1. Fe6CSi2 in No. 189, ISPIN = 1: PBEsol+SOC computed band gap 0.00 eV
2. ZrTiSe2H2Br2 in No. 160, -0.75% (0001) biaxial strain: HSE06+D3 lattice strain Δd/d_0 of the (0001) planes 0.253 %
3. C3Si in No. 51, +3% (001) biaxial strain: GFN1-xTB (tight binding) energy difference ΔE with respect to the unstrained lattice 23.13 meV atom⁻¹, average in-plane stress (tensile positive) 14.37 GPa
4. BaSrRhH5 in No. 44, uniaxially strained by +2.4% along [100], zero transverse strain: SevenNet-l3i5 (machine-learned potential) energy difference ΔE with respect to the unstrained lattice 1.575 meV atom⁻¹, uniaxial tensile stress (negative in compression) 1.325 GPa
5. Be2Hf in No. 191, uniaxially strained by +2.25% along [11-20], zero transverse strain: GGA-PBEsol (remark: without LO-TO splitting) maximum zone-center phonon frequency (no LO-TO splitting) 622 cm-1
6. rock-salt GaTe, under 2 GPa: optB88-vdW computed band gap 0.00 eV; vs experimental value: GaTe (layered, C2/m) at ambient pressure: band gap = 1.66 eV (300 K)
7. Ti2NbSb in Ama2, -2.25% biaxial strain in the (001) plane: WC computed band gap 0.00 eV
8. La3Pd4Cu4 in No. 71: SevenNet-0 (machine-learned potential) G_VRH 15.92 GPa, Hill-averaged Young's modulus 44.96 GPa, ν_H 0.412, longitudinal wave velocity of the polycrystalline aggregate 3.567 km s⁻¹, polycrystalline transverse sound velocity 1.381 km s⁻¹, elastic Debye temperature θ_D 172.2 K